{"formula": "(001)-oriented monoclinic HfO2 on amorphous SiO2", "case": "Hf atom (bonded to 1 H at 2.00 Å and 7 O at 2.06 to 2.31 Å; bonded to the added H; 4.1 Å into the monoclinic HfO2 from the interface) at interstitial H (charge -1; 4.5 Å into the monoclinic HfO2 from the interface) in a stack", "xc": "r²SCAN ΔSCF on HSE06 geometries", "remark": "atoms' shifts narrowly missed their lab check; one small model of the interface; the frozen core made Hf's shifts 21% too large in test molecules", "core-level Hf 4f binding-energy shift (relative to the mean line inside the monoclinic HfO2 without the defect) [eV]": -0.53}
{"formula": "monoclinic HfO2", "case": "C at the O position, charge -2, on the O site with 4 Hf at 2.14 to 2.25 Å, atom: Hf with 6 O at 2.08 to 2.31 Å and 1 C at 2.10 Å, 2.1 Å from the defect", "xc": "PBEsol ΔSCF on r²SCAN geometries", "remark": "such values missed their lab check, which had only other elements; the frozen core may make Hf's shifts 10 to 20% too large", "core-level Hf 4f binding-energy shift (relative to the perfect crystal) [eV]": -1.37}
{"formula": "Si(001)-supported HfO2/SiO2 containing Al dopants", "case": "Hf atom (bonded to 5 O at 1.99 to 2.14 Å; 2.6 Å into the amorphous HfO2 from the SiO2/HfO2 interface nearest the channel's lower face) in a stack", "xc": "PBEsol ΔSCF on HSE06 geometries", "remark": "atoms' shifts narrowly missed their lab check; one small model of the interface; a final state kept from drawing electrons into an empty level; the frozen core made Hf's shifts 21% too large in test molecules", "core-level Hf 4f binding-energy shift (relative to the mean line inside the amorphous HfO2) [eV]": -0.08, "initial-state part of the Hf 4f shift (relative to the mean line inside the amorphous HfO2) [eV]": -0.18, "final-state (screening) part of the Hf 4f shift (relative to the mean line inside the amorphous HfO2) [eV]": 0.10}
{"formula": "a-HfO2-coated a-Al2O3", "case": "Hf atom (bonded to 6 O at 1.93 to 2.23 Å; 5.9 Å into the amorphous HfO2 from the interface) in a stack", "xc": "r²SCAN ΔSCF on HSE06 geometries", "remark": "atoms' shifts narrowly missed their lab check; one small model of the interface; the frozen core made Hf's shifts 21% too large in test molecules", "core-level Hf 4f binding-energy shift (relative to the mean line inside the amorphous HfO2) [eV]": -0.31}
{"formula": "HfZrO4", "sg": "Pc", "case": "C on O's site next to N on O's site, polar orthorhombic phase, Hf and Zr in alternate (001) planes, charge -1, on the O site with 2 Hf at 2.12 to 2.24 Å and 2 Zr at 2.15 to 2.26 Å and the O site with 2 Zr at 2.04 to 2.16 Å and 1 Hf at 2.13 Å, atom: Hf with 5 O at 2.03 to 2.36 Å, 1 N at 2.07 Å and 1 C at 2.31 Å, 2.1 Å from the defect", "xc": "PBEsol ΔSCF on r²SCAN geometries", "remark": "such values missed their lab check, which had only other elements; the frozen core may make Hf's shifts 10 to 20% too large", "core-level Hf 4f binding-energy shift (relative to the perfect crystal) [eV]": -1.08}
{"formula": "a-Hf0.5Zr0.5O2-coated a-SiO2", "case": "Hf atom (bonded to 7 O at 2.03 to 2.22 Å; 6.1 Å into the amorphous Hf0.5Zr0.5O2 from the interface) in a stack", "xc": "r²SCAN ΔSCF on HSE06 geometries", "remark": "atoms' shifts narrowly missed their lab check; one small model of the interface; the frozen core made Hf's shifts 21% too large in test molecules", "core-level Hf 4f binding-energy shift (relative to the mean line inside the amorphous Hf0.5Zr0.5O2) [eV]": -0.12}
{"formula": "monoclinic HfO2(010) between TiN(001) electrodes", "case": "Hf atom (bonded to 4 O at 1.94 to 2.08 Å and 1 F at 2.06 Å; bonded to the added F; 3.4 Å into the monoclinic HfO2(010) from the electrode's outer plane) at interstitial F (2.0 Å into the monoclinic HfO2(010) from the electrode's outer plane) in a stack", "xc": "r²SCAN ΔSCF", "remark": "atoms' shifts narrowly missed their lab check; one small model of the interface; the stack has a lower, rebuilt form; includes a wider rearrangement of the stack; atoms move off their sites; without the defect, a final state screened by an electron from the metal, up to 1 eV under the poorly screened one; a final state screened by an electron from the metal, up to 1 eV under the poorly screened one; the frozen core made Hf's shifts 21% too large in test molecules", "core-level Hf 4f binding-energy shift (relative to the same atom without the defect) [eV]": 1.06}
{"formula": "overlayer of HfO2 on (001)-oriented GaAs terminated by gallium atoms", "case": "Hf atom (bonded to 7 O at 2.02 to 2.47 Å; 6.1 Å into the amorphous HfO2 from the interface) in a stack", "xc": "r²SCAN ΔSCF on HSE06 geometries", "remark": "atoms' shifts narrowly missed their lab check; one small model of the interface; the frozen core made Hf's shifts 21% too large in test molecules", "core-level Hf 4f binding-energy shift (relative to the mean line inside the amorphous HfO2) [eV]": 0.27}
{"formula": "Pt(111)/amorphous HfO2/Pt(111) stack", "case": "Hf atom (bonded to 7 O at 2.06 to 2.76 Å; 4.0 Å into the amorphous HfO2 from the electrode's outer plane) in a stack", "xc": "LAK ΔSCF on r²SCAN geometries", "remark": "atoms' shifts narrowly missed their lab check; one small model of the interface; the stack has a lower, rebuilt form; the shift's zero is unsure by a few tenths of an eV; the frozen core made Hf's shifts 21% too large in test molecules", "core-level Hf 4f binding-energy shift (relative to the mean line 3 to 5.5 Å from the metal in the amorphous HfO2) [eV]": -0.02}